DFT results

Q: What does r2SCAN meta-GGA give for GeHf₂O₈Si (C222)?
A: The energy of formation is -2.9 eV/atom.